Calculated properties

With hybrid DFT (HSE06), we obtain for zircon-type thulium vanadate (100) (7.1 Å film) a largest spin moment on one atom of 1.956 μB.

With DFT (r2SCAN), we obtain for Al2ZnW in I4/mmm a density of states within about 0.4 eV of the Fermi level of 0.077 states/eV per atom.

Calculations on In substituting for Cd (next to 4 Te) in Cd3Hg2Se2Te3 in Cm (1 in 9) with hybrid DFT (HSE06) (remark: doubtful) yield a computed widest gap near the Fermi level of 0.526 eV.

Calculations on Cu3TlSe2 (100) in C2/m (13.8 Å film) with DFT (LDA) (remark: doubtful: it includes the strain energy of another functional's geometry) yield a surface energy of 0.64 J/m2.

With HSE06+BSE, we obtain for CaMgTe2O8 in P-3m1 a binding energy of the lowest direct exciton of 1.487 eV and an energy of the lowest bright exciton of 3.178 eV.

Calculations on a substitutional P impurity at the N site (P_N) (site 4 of 5) in Al2B5N5As2 in R3m (20% P) with hybrid DFT (HSE06) yield a density of states within about 0.4 eV of the Fermi level of 0.076 states/eV per atom.

With DFT-PBEsol, we obtain for Zn8Ir4Ca in I4/mmm a bulk modulus of 136 GPa.

With EV93, we obtain for a (110) film of CaMgY2 (about 8 Å thick (on the ordered crystal's own axes), with Na for the outermost Ca) a density of states within about 0.2 eV of the Fermi level of 1.338 states/eV per atom.

With hybrid DFT (HSE06), we obtain for a neutral Ca vacancy (V_Ca) (site 1 of 2) in Ca4Sr4Ba5 in P-1 (26-atom cell) a density of states within about 0.4 eV of the Fermi level of 1.157 states/eV per atom.

Calculations on VCrIrSi in F-43m with DFT (LDA) yield a density of states within about 0.4 eV of the Fermi level of 0.555 states/eV per atom.

Calculations on a neutral Ir vacancy (V_Ir) (next to 12 Ir) in Ir3Ru in P4/mmm (32-atom cell, Ir-rich) with AM05 (remark: doubtful: it includes the strain energy of another functional's geometry) yield a defect formation energy of 2.16 eV.

Calculations on Mg6S5Se in C222 with hybrid DFT (HSE06) yield a volume of 23.3 Å³/atom.

Calculations on a substitutional Ge impurity at the C site (Ge_C) (next to 4 Si) in TiSi4C5 in Imm2 (1 in 25) with GW (G0W0@r2SCAN) yield a computed widest gap near the Fermi level of 1.374 eV and a computed gap between filled and empty levels of 1.374 eV.

Calculations on a 2D sheet of beta-H2CoO2 (3 layers) with DFT (r2SCAN) yield a density of states within about 0.2 eV of the Fermi level of 1.008 states/eV per atom, a spin polarisation near the Fermi level of -100 % and a largest spin moment on one atom of 2.707 μB.

With r2SCAN+rVV10, we obtain for a substitutional Lu impurity at the Ba site (Lu_Ba) in Na3Ba3SbBi2 in P31m (1 in 9) a substitution energy of 1.96 eV.

With PET-OMat-S (machine-learned potential), we obtain for Mo2TaTi (110) in P4mm (11.1 Å film) a surface energy of 2.32 J/m2.

With r2SCAN+D3(BJ)-ATM, we obtain for GaBaLiP2 (100) in C2/m (21.6 Å film) a computed band gap of 0.74 eV.

Calculations on filled β-Mn-type Pd2Mo3N (001) (10.2 Å film) with hybrid DFT (HSE06) yield a computed band gap of 0.00 eV.

Calculations on a substitutional Re impurity at the Mn site (Re_Mn) in Mn2AlB2 (manganese aluminum boride) in P4/mbm (1 in 12) with DFT-PBEsol yield a density of states within about 0.4 eV of the Fermi level of 0.553 states/eV per atom, a spin polarisation near the Fermi level of 32.00 %, a net spin moment of the cell of 5.283 μB and a largest spin moment on one atom of 0.569 μB.

With HSE12s, we obtain for a 2D sheet of ordered W0.5Mo0.5STe a computed widest gap near the Fermi level of 1.574 eV and a computed gap between filled and empty levels of 1.574 eV.

With DFT-PBEsol, we obtain for L21 GaPd2Sc a density of states within about 0.2 eV of the Fermi level of 0.484 states/eV per atom and a mean Fermi velocity of 6.226 10⁵ m/s.

With hybrid DFT (HSE06), we obtain for ordered Na0.5Li0.5O (11-20) in P63/mmc (4.9 Å film) a computed band gap of 3.53 eV.

With PET-OMat-S (machine-learned potential), we obtain for a neutral Y vacancy (V_Y) (next to 1 Bi, 2 P and 3 Te) in BiY6P2Te3 in P-1 (36-atom cell, from the pure elements) a defect formation energy of 2.43 eV.

Calculations on the (100) surface of ZrTi2C3 in I4/mmm (9.4 Å film) with hybrid DFT (HSE06) yield a computed band gap of 0.00 eV.

Calculations on a substitutional Au impurity at the Ni site (Au_Ni) in NiIrRa2O6 in Fm-3m (1 in 4) with mBEEF (remark: doubtful: it includes the strain energy of another functional's geometry) yield a substitution energy of 3.78 eV.

Calculations on Sn2SrTe3 (010) in C2/m (20.5 Å film) with HISS yield a computed smallest direct gap of 0.441 eV.

With PET-MAD-S 1.6+D3(BJ) (machine-learned potential), we obtain for a 2D sheet of LaFAt2 in R3m (4 layers) a cleavage energy of 0.30 J/m2.

Calculations on AlAu2 (001) in I41/amd (11.4 Å film) with DFT (LDA) yield a density of states within about 0.2 eV of the Fermi level of 0.304 states/eV per atom.

With DFT (r2SCAN), we obtain for In4Eu in C2/m a net moment of 1.42 μB/atom.

With hybrid DFT (HSE06), we obtain for Ag3PdSc4 in P4/mmm (remark: doubtful: it includes the strain energy of another functional's geometry) an energy of formation of -0.47 eV/atom.

Calculations on the (101) surface of K3OBr in P4/mbm (10.6 Å film) with AM05 (remark: doubtful: it includes the strain energy of another functional's geometry) yield a surface energy of 0.33 J/m2.

Calculations on In4Mg9 in I4/m with v2-sregTM yield a density of states within about 0.4 eV of the Fermi level of 0.386 states/eV per atom.